Calculated properties

According to DFT (PBE), UTa4Si3 (uranium tantalum silicide) in I4/mcm has a magnetization M of 0.00 μ_B/atom.
According to DFT (r2SCAN), CuSi2P3 in P3_1 has a magnetization M of 0.00 μ_B/atom.
At the DFT (r2SCAN) level, the Nb-Ga-Al compound NbGaAl2 in I4/mmm shows a formation enthalpy of -0.46 eV/atom.
At the DFT (r2SCAN) level, KFeTi2O6 (potassium iron titanium oxide) in Imm2 shows a mass density of 3.61 g cm⁻³ and a crystal binding energy relative to isolated atoms of 5.94 eV/atom.
According to DFT (PBEsol), LaPt2Si2 in P4/nmm has a magnetization M of 0.00 μ_B/atom.
According to DFT (r2SCAN), lithium bisulfide in Pnma has a magnetization M of 0.00 μ_B/atom.
At the PBE0 level, Hg3ZrF10 (mercury zirconium fluoride) in Cmcm shows a volume of 13.0 Å3/atom.
At the DFT (r2SCAN) level, the Tb-Mg-Ru compound Tb3Mg11Ru2 in P4/mmm shows a mass density of 4.36 g cm⁻³, a formation energy ΔE_cp relative to the most competing phases of 26 meV/atom and a N(E_F) of 0.42 per eV per atom.
At the r2SCAN+U level, lithium iron dioxide in C2/m shows a volume of 9.0 Å3/atom.
At the r2SCAN+rVV10 level, dimercury sulfate in P2/c shows a bulk modulus K of 49 GPa.
At the hybrid DFT (HSE06) level, LiAlSiO4 in I-4 shows a computed E_g of 7.22 eV.
At the DFT (r2SCAN) level, the Li-Zn-Pb compound Li10Zn7Pb3 in C2 shows a volume of 16.4 Å3/atom.